Computed values

CaTi2Pb2 (P4/nmm) by MACE-MPA-0 (machine-learned potential) (remark: doubtful: it relaxed to a cell whose proportions differ from the given one's by over 8%) => E_f 0.13 eV per atom
SnZnH6 (No. 166), at 20 GPa by DFT (PBEsol) => lattice parameter a 3.261 Å, lattice constant c 17.33 Å, volumetric mass density 5.936 g/cm³, mean nearest-neighbour (NN) spacing 1.802 Å, mean bond length between the Sn site and its 14 nearest neighbours 2.265 Å
TiZrSr2O6 (No. 99) by PW91+U => theoretical band gap 2.98 eV
ordered GaP0.5As0.5 (No. 156) by GFN1-xTB (tight binding) => G_VRH 34.49 GPa, Hill-averaged Young's modulus 87.51 GPa, elastic tensor component C11 113.6 GPa, elastic tensor component C12 44.29 GPa, elastic tensor component C13 29.78 GPa, elastic tensor component C33 132.9 GPa
InTlSeTe (No. 46) by DFT (PBEsol) (remark: doubtful: the gap is so narrow that the bands may be inverted) => electron effective mass 0.40 m_e
MoNbN2 (No. 164), -1% (0001) biaxial strain by DFT (r2SCAN) => average DOS within approximately ±0.2 eV of the Fermi level 0.383 states/eV per atom, Fermi-surface average of vF 6.178 10⁵ m/s, energy difference ΔE with respect to the unstrained lattice 4.653 meV per atom, average in-plane stress (tensile positive) -7.085 GPa
NiPtTe2 (No. 164), ε = +1.5% along [1-100], all other strain components zero by DFT-LDA => theoretical band gap 0.00 eV
HfZrO4 (P21), +3% biaxial strain in the (010) plane by GLLB-SC => theoretical lowest direct bandgap 7.195 eV
TiO2-II (Pbcn), +1% uniaxial strain along [001], other dimensions held by GFN1-xTB (tight binding) (remark: doubtful) => electron effective mass 3.98 m_e; vs expt.: unstrained TiO2 (anatase, I41/amd): electron mass 1 m_e (single crystal)
ZrHfSn2O6 (No. 123) by DFT (PBE) (remark: doubtful) => hole effective mass (harmonic mean over directions) 0.407 m_e
AgLiBaGeSe4 (No. 82), +1% strain applied along the [001] axis by DFT (r2SCAN) (remark: doubtful) => ⟨ε∞⟩ 5.929, long-wavelength index of refraction (isotropic average) 2.435
calcium titanium oxide (CaTiO3) (No. 99), in the PbTiO3 lattice by PBE+SOC => theoretical lowest direct bandgap 2.838 eV; vs expt.: unstrained CaTiO3 (orthorhombic perovskite, Pnma): smallest direct gap 3.5 eV (Gamma-Gamma, approximate)
Zn2CdMgO4 (No. 156), ordered, space group P3m1, 20% unlike pairs by DFT (PBEsol) => volume per atom 12.9 Å^3/atom
MoHfO5 (No. 5) by HSE06@PBE => theoretical band gap 3.67 eV
RuAs (Pnma), -3% uniaxial strain along [001] by DFT (PBEsol) => volume per atom 14.9 Å^3/atom
ordered Sb2Se0.75S0.25 (No. 156) by PBE+D3(BJ) => volume per atom 26.9 Å^3/atom